First-principles data

HSE06 ΔSCF on r2SCAN+rVV10 geometries run on low-cristobalite SiO2 (101) facet terminated by single silanols at 4.9/nm², C atom (in C4H9AlO; bonded to H, O and 2 C) of the adsorbed product of the step O-AlMe(OiPr)* + H → O-Al(OiPr)(CH2)* + H2 (earlier: AlMe2(OiPr) monomer binds at O-H and loses Me as CH4), coverage 0.61 per nm² (remark: its lab check passed, but had no case like this; the product may have lower forms) finished: EB(C 1s) (adsorbate-free surface E_vac = 0, calibrated to one experimental line) = 291.81 eV